Compound  Symmetry  Case  Functional  Result
YInGeS₄  P2₁  substitutional Br on the S site (BrS) (site 1 of 4), 1/16 substitution  GGA-PBEsol  net magnetic moment of the simulation cell (spin only) 1 μ_B; largest on-site spin moment 0.187 μ_B
(010) Cs₂SrZn₂Se₄ surface  C2/m  thickness t = 8.5 Å  r²SCAN  conduction band minimum below the vacuum level 2.28 eV
Mg2CdN2  I4/mmm  (110) surface, 8.8 Å film  HSE06  calculated VBM–CBM gap 1.33 eV
RuIr₂Co₂  R3̄m  -  BEEF-vdW  magnetic moment 0.63 Bohr magnetons per atom